First-principles data

crystal, symmetry, system, method, remark, result, measured
NbMoPd2Si2, "Pmn2_1, orthorhombic", -, vdW-DF-C09, doubtful: it includes the strain energy of another functional's geometry, formation energy per atom -0.54 eV per atom, -
rhombohedral germanium(II) selenide, -, -, PBE0@PBE, -, calculated maximum bandgap in the neighbourhood of the Fermi energy 0.595 eV; calculated electronic gap between occupied and empty levels 0.595 eV, GeSe (orthorhombic): band gap = 1.2 eV (approximate value)
ordered Hf0.2Zr0.8N, "R-3m, rhombohedral", "substitutional tin on the zirconium site (site 1 of 2), 8.33% Sn", PBE, -, unit-cell parameter a 3.252 Å; lattice parameter c 40.24 Å; average nearest-neighbor distance at the 6-coordinate dopant site 2.414 Å; relative change in volume per atom 1.959 %, -
LiAuO, I4/mmm, "Pb substituting for Li, 12.5% Pb", PBE, -, lattice parameter c 4.238 Å; average nearest-neighbor distance at the 4-coordinate dopant site 2.685 Å; relative change in volume per atom 7.431 %, -